* sinoite (Si$_2$N$_2$O), chromium substitutional on silicon, net spin moment: 2 μB for charge 0, 3 μB for charge -1: DD-r2SCAN (remark: such values missed their lab check) E$_{rel}$ (q = 0, from the q = -1 geometry) 1.25 eV, Huang–Rhys factor on the q = 0 potential energy surface, starting from the q = -1 structure 24, effective vibrational quantum ħΩ at charge 0 along the generalized coordinate Q between charge states 0 and -1 46 meV, E$_{rel}$ (q = -1, from the q = 0 geometry) 1.25 eV, Huang–Rhys factor on the q = -1 potential energy surface, starting from the q = 0 structure 24, effective vibrational quantum ħΩ at charge -1 along the generalized coordinate Q between charge states 0 and -1 46 meV
* monoclinic ZrO2 in P21/c, Sn on Zr's site, net spin 0 μB at charge 0 and 1 μB at charge -1: HSE06 hybrid DFT (remark: one charge is never the lowest (negative U); such values missed their lab check) E$_{rel}$ (q = 0, from the q = -1 geometry) 1.29 eV, Huang–Rhys factor on the q = 0 potential energy surface, starting from the q = -1 structure 23, effective vibrational quantum ħΩ at charge 0 along the generalized coordinate Q between charge states 0 and -1 52 meV, effective vibrational quantum ħΩ at charge -1 along the generalized coordinate Q between charge states 0 and -1 41 meV
* beta-Si$_3$N$_4$ in P6$_3$/m, defect pair of a hafnium substitutional on silicon and a nitrogen monovacancy, N site surrounded by 3 Si atoms averaging 1.73 Å away, m$_{tot}$(q = +1) = 0 μB, m$_{tot}$(q = 0) = 1 μB: r2SCAN meta-GGA (remark: such values missed their lab check) E$_{rel}$ (q = +1, from the q = 0 geometry) 0.77 eV, Huang–Rhys factor on the q = +1 potential energy surface, starting from the q = 0 structure 18, effective vibrational quantum ħΩ at charge +1 along the generalized coordinate Q between charge states +1 and 0 33 meV, E$_{rel}$ (q = 0, from the q = +1 geometry) 0.82 eV, Huang–Rhys factor on the q = 0 potential energy surface, starting from the q = +1 structure 19, effective vibrational quantum ħΩ at charge 0 along the generalized coordinate Q between charge states +1 and 0 36 meV
* GaP, native phosphorus interstitial, M$_{tot}$ = 0 μ_B at q = +1, M$_{tot}$ = 1 μ_B at q = 0, metastable state at q = +1: r2SCAN meta-GGA (remark: such values missed their lab check) E$_{rel}$ (q = +1, from the q = 0 geometry) 0.21 eV, Huang–Rhys factor on the q = +1 potential energy surface, starting from the q = 0 structure 23, effective vibrational quantum ħΩ at charge +1 along the generalized coordinate Q between charge states +1 and 0 8 meV, E$_{rel}$ (q = 0, from the q = +1 geometry) 0.23 eV, Huang–Rhys factor on the q = 0 potential energy surface, starting from the q = +1 structure 17, effective vibrational quantum ħΩ at charge 0 along the generalized coordinate Q between charge states +1 and 0 13 meV
* MgO, manganese substitutional on magnesium, net spin moment: 3 μB for charge +2, 4 μB for charge +1: HSE06 hybrid DFT (remark: such values missed their lab check) E$_{rel}$ (q = +2, from the q = +1 geometry) 1.49 eV, Huang–Rhys factor on the q = +2 potential energy surface, starting from the q = +1 structure 22, effective vibrational quantum ħΩ at charge +2 along the generalized coordinate Q between charge states +2 and +1 63 meV, E$_{rel}$ (q = +1, from the q = +2 geometry) 1.69 eV, Huang–Rhys factor on the q = +1 potential energy surface, starting from the q = +2 structure 25, effective vibrational quantum ħΩ at charge +1 along the generalized coordinate Q between charge states +2 and +1 62 meV
* C in Fd-3m, Pt on C's site, net spin 1 μB at charge +1 and 0 μB at charge 0: HSE06 hybrid DFT (remark: the spin is unsure; such values missed their lab check) E$_{rel}$ (q = +1, from the q = 0 geometry) 0.34 eV, Huang–Rhys factor on the q = +1 potential energy surface, starting from the q = 0 structure 16, effective vibrational quantum ħΩ at charge +1 along the generalized coordinate Q between charge states +1 and 0 21 meV, E$_{rel}$ (q = 0, from the q = +1 geometry) 0.32 eV, Huang–Rhys factor on the q = 0 potential energy surface, starting from the q = +1 structure 11, effective vibrational quantum ħΩ at charge 0 along the generalized coordinate Q between charge states +1 and 0 29 meV
* α-Al$_2$O$_3$ in R$\bar{3}$c, interstitial iron atom, net spin moment: 2 μB for charge +4, 1 μB for charge +3: r2SCAN meta-GGA (remark: an unsure charge correction; one charge would lose its carrier to a band; such values missed their lab check) E$_{rel}$ (q = +4, from the q = +3 geometry) 0.88 eV, Huang–Rhys factor on the q = +4 potential energy surface, starting from the q = +3 structure 11, effective vibrational quantum ħΩ at charge +4 along the generalized coordinate Q between charge states +4 and +3 71 meV, E$_{rel}$ (q = +3, from the q = +4 geometry) 0.94 eV, Huang–Rhys factor on the q = +3 potential energy surface, starting from the q = +4 structure 11, effective vibrational quantum ħΩ at charge +3 along the generalized coordinate Q between charge states +4 and +3 74 meV
* GaN, defect pair of a fluorine substitutional on nitrogen and a manganese substitutional on gallium, net spin moment: 4 μB for charge 0, 5 μB for charge -1: HSE06 hybrid DFT (remark: one charge is never the lowest (negative U); may be a broken-symmetry spin state; it has rearranged away from the named sites; from an extrapolated curve; such values missed their lab check) E$_{rel}$ (q = -1, from the q = 0 geometry) 0.96 eV, Huang–Rhys factor on the q = -1 potential energy surface, starting from the q = 0 structure 39
* HfSiO4 in I41/amd, Cu on Hf's site, net spin 2 μB at charge -1 and 1 μB at charge -2: r2SCAN meta-GGA (remark: such values missed their lab check) E$_{rel}$ (q = -1, from the q = -2 geometry) 0.94 eV, Huang–Rhys factor on the q = -1 potential energy surface, starting from the q = -2 structure 22, effective vibrational quantum ħΩ at charge -1 along the generalized coordinate Q between charge states -1 and -2 34 meV, E$_{rel}$ (q = -2, from the q = -1 geometry) 1.00 eV, Huang–Rhys factor on the q = -2 potential energy surface, starting from the q = -1 structure 32, effective vibrational quantum ħΩ at charge -2 along the generalized coordinate Q between charge states -1 and -2 24 meV
* Ge, defect pair of carbon at a substitutional site and phosphorus at a substitutional site, net spin moment: 0 μB for charge +1, 1 μB for charge 0: r2SCAN meta-GGA (remark: a lower electronic state was found; the pair isn't bound at some charges; such values missed their lab check) E$_{rel}$ (q = +1, from the q = 0 geometry) 0.56 eV
* monoclinic HfO$_2$ in P2$_1$/c, defect pair of a titanium substitutional on hafnium and an interstitial hydrogen atom, M$_{tot}$ = 0 μ_B at q = -1, M$_{tot}$ = 1 μ_B at q = -2, metastable state at q = -2: r2SCAN meta-GGA (remark: one charge is never the lowest (negative U); the pair isn't bound at some charges; such values missed their lab check) E$_{rel}$ (q = -1, from the q = -2 geometry) 0.98 eV, Huang–Rhys factor on the q = -1 potential energy surface, starting from the q = -2 structure 22, effective vibrational quantum ħΩ at charge -1 along the generalized coordinate Q between charge states -1 and -2 37 meV, effective vibrational quantum ħΩ at charge -2 along the generalized coordinate Q between charge states -1 and -2 39 meV
* 4H-SiC in P6$_3$mc, defect pair of a carbon monovacancy and an interstitial hydrogen atom, C(h) site, total magnetization 0 μ_B (q = +3) and 1 μ_B (q = +2), metastable structure at q = +3: DD-r2SCAN (remark: one charge is never the lowest (negative U); such values missed their lab check) E$_{rel}$ (q = +3, from the q = +2 geometry) 0.67 eV, E$_{rel}$ (q = +2, from the q = +3 geometry) 0.78 eV
* AlN, carbon substitutional on aluminum, net spin moment: 0 μB for charge +1, 1 μB for charge 0: DD-r2SCAN (remark: from an extrapolated curve; such values missed their lab check) E$_{rel}$ (q = 0, from the q = +1 geometry) 2.89 eV
* Si, defect pair of indium at a substitutional site and an interstitial oxygen atom, net spin moment: 0 μB for charge +1, 1 μB for charge 0: HSE06 hybrid DFT (remark: such values missed their lab check) E$_{rel}$ (q = +1, from the q = 0 geometry) 0.24 eV, Huang–Rhys factor on the q = +1 potential energy surface, starting from the q = 0 structure 16, effective vibrational quantum ħΩ at charge +1 along the generalized coordinate Q between charge states +1 and 0 15 meV, E$_{rel}$ (q = 0, from the q = +1 geometry) 0.33 eV, Huang–Rhys factor on the q = 0 potential energy surface, starting from the q = +1 structure 18, effective vibrational quantum ħΩ at charge 0 along the generalized coordinate Q between charge states +1 and 0 18 meV
* ordered Hf$_{0.5}$Zr$_{0.5}$O$_2$ in Pc, nitrogen substitutional on oxygen, at an O site coordinated by 2 Hf and 1 Zr (mean distance 2.11 Å), magnetic moment 1 μB in charge state 0 and 0 μB in charge state -1, metastable configuration in charge state -1: HISS (remark: one charge is never the lowest (negative U); such values missed their lab check) E$_{rel}$ (q = 0, from the q = -1 geometry) 1.35 eV, Huang–Rhys factor on the q = 0 potential energy surface, starting from the q = -1 structure 36, effective vibrational quantum ħΩ at charge 0 along the generalized coordinate Q between charge states 0 and -1 32 meV, E$_{rel}$ (q = -1, from the q = 0 geometry) 1.32 eV, Huang–Rhys factor on the q = -1 potential energy surface, starting from the q = 0 structure 34, effective vibrational quantum ħΩ at charge -1 along the generalized coordinate Q between charge states 0 and -1 34 meV
* beta-Ga$_2$O$_3$ in C2/m, defect pair of an aluminum substitutional on gallium and an oxygen monovacancy, with the Ga site 6-coordinated by O (⟨d⟩ = 2.00 Å) and the O site 4-coordinated by Ga (⟨d⟩ = 2.01 Å), net spin moment 0 μ_B at q = +2, 1 μ_B at q = +1, q = +1 metastable: r2SCAN meta-GGA (remark: one charge is never the lowest (negative U); it has rearranged away from the named sites; the pair isn't bound at some charges; such values missed their lab check) E$_{rel}$ (q = +2, from the q = +1 geometry) 0.87 eV, Huang–Rhys factor on the q = +2 potential energy surface, starting from the q = +1 structure 25, effective vibrational quantum ħΩ at charge +2 along the generalized coordinate Q between charge states +2 and +1 27 meV, effective vibrational quantum ħΩ at charge +1 along the generalized coordinate Q between charge states +2 and +1 18 meV
* InGaZnO4 in P2/m, Al on Zn's site next to Li on Zn's site, with its cations ordered, net spin 1 μB at charge +1 and 0 μB at charge 0: DD-r2SCAN (remark: from an extrapolated curve; such values missed their lab check) E$_{rel}$ (q = +1, from the q = 0 geometry) 1.37 eV, Huang–Rhys factor on the q = +1 potential energy surface, starting from the q = 0 structure 48
* cubic Y2O3 in Ia-3, Zn on Y's site, on the Y site with 6 O neighbours at a mean 2.28 Å, net spin 2 μB at charge +1 and 1 μB at charge 0: HISS (remark: the same atoms are lower as another defect; such values missed their lab check) E$_{rel}$ (q = +1, from the q = 0 geometry) 1.27 eV, Huang–Rhys factor on the q = +1 potential energy surface, starting from the q = 0 structure 34, effective vibrational quantum ħΩ at charge +1 along the generalized coordinate Q between charge states +1 and 0 32 meV, E$_{rel}$ (q = 0, from the q = +1 geometry) 1.39 eV, Huang–Rhys factor on the q = 0 potential energy surface, starting from the q = +1 structure 36, effective vibrational quantum ħΩ at charge 0 along the generalized coordinate Q between charge states +1 and 0 34 meV
* alpha-quartz SiO$_2$ in P3$_2$21, defect pair of a carbon substitutional on oxygen and an oxygen monovacancy, net spin moment: 1 μB for charge -1, 0 μB for charge -2: HSE06 hybrid DFT (remark: such values missed their lab check) E$_{rel}$ (q = -1, from the q = -2 geometry) 1.56 eV, Huang–Rhys factor on the q = -1 potential energy surface, starting from the q = -2 structure 30, effective vibrational quantum ħΩ at charge -1 along the generalized coordinate Q between charge states -1 and -2 46 meV, E$_{rel}$ (q = -2, from the q = -1 geometry) 1.54 eV, Huang–Rhys factor on the q = -2 potential energy surface, starting from the q = -1 structure 28, effective vibrational quantum ħΩ at charge -2 along the generalized coordinate Q between charge states -1 and -2 47 meV
* bixbyite In2O3 in Ia-3, Se on O's site, net spin 1 μB at charge +3 and 0 μB at charge +2, in a metastable form at charge +3: DD-r2SCAN (remark: it has rearranged away from the named sites; one charge is never the lowest (negative U); such values missed their lab check) E$_{rel}$ (q = +3, from the q = +2 geometry) 0.71 eV, Huang–Rhys factor on the q = +3 potential energy surface, starting from the q = +2 structure 24, effective vibrational quantum ħΩ at charge +3 along the generalized coordinate Q between charge states +3 and +2 23 meV, E$_{rel}$ (q = +2, from the q = +3 geometry) 0.97 eV, Huang–Rhys factor on the q = +2 potential energy surface, starting from the q = +3 structure 30, effective vibrational quantum ħΩ at charge +2 along the generalized coordinate Q between charge states +3 and +2 28 meV
* 2H-WS$_2$ in P6$_3$/mmc, chlorine substitutional on sulfur, net spin moment: 0 μB for charge +1, 1 μB for charge 0: DD-r2SCAN (remark: such values missed their lab check) E$_{rel}$ (q = +1, from the q = 0 geometry) 0.36 eV, Huang–Rhys factor on the q = +1 potential energy surface, starting from the q = 0 structure 13, effective vibrational quantum ħΩ at charge +1 along the generalized coordinate Q between charge states +1 and 0 28 meV, effective vibrational quantum ħΩ at charge 0 along the generalized coordinate Q between charge states +1 and 0 17 meV, photoluminescence linewidth at 0 K for recombination of a valence-band hole with the defect in charge state 0 0.21 eV
* rhombohedral AlLaO$_3$ in R$\bar{3}$c, copper substitutional on aluminum, net spin moment: 1 μB for charge -1, 0 μB for charge -2: DD-r2SCAN (remark: such values missed their lab check) E$_{rel}$ (q = -1, from the q = -2 geometry) 1.23 eV, Huang–Rhys factor on the q = -1 potential energy surface, starting from the q = -2 structure 30, effective vibrational quantum ħΩ at charge -1 along the generalized coordinate Q between charge states -1 and -2 35 meV, E$_{rel}$ (q = -2, from the q = -1 geometry) 1.19 eV, Huang–Rhys factor on the q = -2 potential energy surface, starting from the q = -1 structure 30, effective vibrational quantum ħΩ at charge -2 along the generalized coordinate Q between charge states -1 and -2 34 meV
* BN in F-43m, Si on B's site, net spin 0 μB at charge +1 and 1 μB at charge 0: DD-r2SCAN (remark: one charge is never the lowest (negative U); from an extrapolated curve; such values missed their lab check) E$_{rel}$ (q = 0, from the q = +1 geometry) 0.68 eV, Huang–Rhys factor on the q = 0 potential energy surface, starting from the q = +1 structure 11
* rutile GeO2 in P42/mnm, Mo on Ge's site, net spin 0 μB at charge +2 and 1 μB at charge +1: r2SCAN meta-GGA (remark: such values missed their lab check) E$_{rel}$ (q = +2, from the q = +1 geometry) 0.76 eV, Huang–Rhys factor on the q = +2 potential energy surface, starting from the q = +1 structure 17, effective vibrational quantum ħΩ at charge +2 along the generalized coordinate Q between charge states +2 and +1 33 meV, E$_{rel}$ (q = +1, from the q = +2 geometry) 0.93 eV, Huang–Rhys factor on the q = +1 potential energy surface, starting from the q = +2 structure 20, effective vibrational quantum ħΩ at charge +1 along the generalized coordinate Q between charge states +2 and +1 36 meV
* hexagonal La2O3 in P-3m1, Sb on La's site, net spin 0 μB at charge +2 and 1 μB at charge +1, in a metastable form at charge +1: r2SCAN meta-GGA (remark: one charge is never the lowest (negative U); from an extrapolated curve; such values missed their lab check) E$_{rel}$ (q = +1, from the q = +2 geometry) 1.56 eV
* anatase TiO2 in I41/amd, vanadium (V, which isn't a vacancy) on Ti's site, net spin 0 μB at charge +1 and 1 μB at charge 0: r2SCAN meta-GGA (remark: such values missed their lab check) E$_{rel}$ (q = +1, from the q = 0 geometry) 0.77 eV, Huang–Rhys factor on the q = +1 potential energy surface, starting from the q = 0 structure 14, effective vibrational quantum ħΩ at charge +1 along the generalized coordinate Q between charge states +1 and 0 44 meV, E$_{rel}$ (q = 0, from the q = +1 geometry) 0.79 eV, Huang–Rhys factor on the q = 0 potential energy surface, starting from the q = +1 structure 14, effective vibrational quantum ħΩ at charge 0 along the generalized coordinate Q between charge states +1 and 0 45 meV
* rutile SnO$_2$ in P4$_2$/mnm, iron substitutional on tin, net spin moment: 4 μB for charge 0, 5 μB for charge -1: HISS (remark: such values missed their lab check) E$_{rel}$ (q = 0, from the q = -1 geometry) 0.88 eV, Huang–Rhys factor on the q = 0 potential energy surface, starting from the q = -1 structure 17, effective vibrational quantum ħΩ at charge 0 along the generalized coordinate Q between charge states 0 and -1 46 meV, E$_{rel}$ (q = -1, from the q = 0 geometry) 1.14 eV, Huang–Rhys factor on the q = -1 potential energy surface, starting from the q = 0 structure 21, effective vibrational quantum ħΩ at charge -1 along the generalized coordinate Q between charge states 0 and -1 50 meV
* InP, chromium substitutional on indium: r2SCAN+rVV10 with HSE06 band edges (remark: unreliable, as a larger cell changes the relaxation energy greatly; this method missed its lab check on levels) lattice reorganization energy λ (e⁻ capture, initial q = +1) 0.25 eV